Calculated properties

At the Hartree-Fock+SOC level, rhombohedral CdAt2 (R-3m) (at a pressure of 0.5 GPa) shows a calculated electronic band gap of 6.7 eV.

According to DFT-HSE06, tetragonal Al2CuAgS4 (I-42m) has a calculated electronic band gap of 2.6 eV.

At the MS0 level, monoclinic ThCdK2Te4 (P2/m) shows a calculated electronic band gap of 1.1 eV.

According to PBEsol+DMFT, cubic AlPd7 (Fm-3m) has a calculated electronic band gap of 0.0 eV.

At the rev-vdW-DF2 level, orthorhombic Ag2RuW (Amm2) shows a calculated electronic band gap of 0.0 eV.

According to HISS, monoclinic AsTe2 (C2/m) ([001], [010] shear strain component = +3%) has a calculated electronic band gap of 0.0 eV.

At the r²SCAN+SOC level, monoclinic ordered Zr0.5Ti0.5Si (P21/m) shows a calculated electronic band gap of 0.0 eV.

At the DD-PBE0 level, trigonal CdMgSSe (P3m1) (-1.5% isotropic strain within the (0001) plane) shows a calculated electronic band gap of 2.5 eV.

At the MS2 level, Ca3PdAg2 (P4/mmm) shows a calculated electronic band gap of 0.0 eV.

At the DFT (LDA) level, rhombohedral SnGeBi2Te5 (R3m) (+2.4% strain along [1-100], no Poisson relaxation) shows a calculated electronic band gap of 0.2 eV.

At the DD-PBE0 level, Zn2SiO4-III (+1% isotropic strain within the (010) plane) shows a calculated electronic band gap of 6.3 eV. In the lab, unstrained Zn2SiO4 (willemite, R-3) shows a band gap of 5.4 eV.

According to DFT-PBEsol, trigonal PbSnSi (P-3m1) (same cell size and shape as SnGeSi) has a calculated electronic band gap of 0.0 eV.

At the DFT-r2SCAN level, Pb5S2Se3 (I4/mmm) (+3% biaxial strain in the (001) plane) shows a calculated electronic band gap of 0.8 eV.

At the DD-r²SCANH level, 2H-WS2 (+2% equibiaxial strain in (0001), other strain components zero) shows a calculated electronic band gap of 1.2 eV. As measured, unstrained WS2 (P63/mmc) has a band gap of 1.4 eV (indirect, bulk).

At the DFT-HSE06 level, tetragonal AgBaGe3 (I4mm) shows a calculated electronic band gap of 0.0 eV.

At the DFT-HSE06 level, C15 Laves phase Pd2Ba (Fd-3m) shows a calculated electronic band gap of 0.0 eV.